[HSE] Ga₂YN₃ in P3m1, neutral yttrium vacancy (VY), 24-atom cell: theoretical widest band gap in the vicinity of the Fermi level = 1.897 eV, theoretical occupied-unoccupied gap = 1.897 eV, net spin magnetic moment per cell = 1 μ_B, maximum local spin moment = 0.210 μ_B
[AM05] WSiC2 in R3m, Cr substituting for W, 1 in 7: N(E) within ~0.4 eV of E_F = 0.421 states/eV per atom, degree of spin polarisation around E_F = 8.93 %, net spin magnetic moment per cell = 1.521 μ_B, maximum local spin moment = 1.375 μ_B
[SevenNet-0+D3(BJ) (machine-learned potential)] BiSb3Te6 in Cm: cell volume per atom = 31.9 A^3/atom
[GGA-PBE] GaIr₄Zr₂Sr₂ in C2/m: ΔE_f = -0.47 eV atom⁻¹
[GGA-PBEsol] RuMo₇N₈ in P3̄m1, niobium at the molybdenum position (NbMo) (site 3 of 4), 14.3% Nb: N(E) within ~0.4 eV of E_F = 0.470 states/eV per atom
[rVV10] Ga₃PAs₂ in Imm2, (0 1 0)-oriented surface, 17.8 Å film: theoretical min. direct gap = 0.999 eV
[PBE+D3] Ga₂InAs₃ in P3m1, neutral gallium on the arsenic site (GaAs) (site 3 of 6), 36-atom cell, from the pure elements (remark: doubtful: it includes the strain energy of another functional's geometry): formation energy = 2.00 eV
[r2SCAN+D3(BJ)] ZnSiN₂ in P3m1, (112̄0)-oriented surface, 13.8 Å film: E_vac − E_CBM = 3.73 eV